tetragonal Al2P4Zn3 (P-42c) was studied in r²SCAN, where its net magnetization equals 0.00 Bohr magnetons per atom. Within r²SCAN, a neutral vacancy on the S sublattice in orthorhombic Ca3S4Y (Pmmm) is found to have a ΔM_tot per vacancy of 0.00 Bohr magnetons. Within DD-RSH-CAM, rhombohedral B6O12SnTl2 (R-3) is found to have a bandgap calculated with the DD-RSH-CAM functional of 7.31 eV. KAl7Si2F30 (C2/c) was studied in HSE, where its calculated E_g equals 9.44 eV. Within r²SCAN, cubic C26Nb21Ti6 (Fm-3m) is found to have an elastic shear modulus of 201 GPa and a Young's modulus of 489 GPa. The (1 -1 0) facet of triclinic ClLuO4W (P-1) was studied in r²SCAN (remark: perhaps lowered by a distortion), where its surface energy equals 0.53 J m⁻². orthorhombic Ba2CdPSb (Cmc21) was studied in r2SCAN+rVV10, where its net magnetization equals 0.00 Bohr magnetons per atom. tetragonal Be4PoSe3 (I-42m) was studied in HSE, where its calculated smallest direct band-gap energy E_g,dir equals 2.83 eV and its calculated electronic band gap E_g with SOC included equals 2.21 eV. orthorhombic HfMnO12Ti4 (Cmmm) was studied in r2SCAN+U, where its maximum on-site magnetic moment equals 2.62 Bohr magnetons, its μ_0M_s equals 0.00 T and its energy advantage of parallel spin alignment over the best alternative arrangement equals -4 meV per magnetic atom. Within r2SCAN+rVV10, rhombohedral CaHgO14Ta3Tl3 (R-3m) is found to have a net magnetization of 0.00 Bohr magnetons per atom. Al2Si34C35O (Pmm2) was studied in derived from HSE06, and from the study of doping limits (r2SCAN, against HSE06's band edges), where its energy difference between the n-type and p-type doping limits equals 0.85 eV. The (10-14) surface of Zr3Ga2N2 (R-3m) was studied in r²SCAN (remark: perhaps lowered by a distortion), where its surface energy equals 0.98 J m⁻².